We ran r²SCAN on Gd2Co3Si5 in Ibam and found that its ⟨V_Bader⟩(Gd) is 15.7 Å³, its ⟨V_Bader⟩(Co) is 14.0 Å³ and its ⟨V_Bader⟩(Si) is 15.0 Å³. When tetragonal Ga2Pd2Ce in P4/nmm is calculated with r²SCAN, the highest spin moment in any atom-centred sphere is 1.01 Bohr magnetons.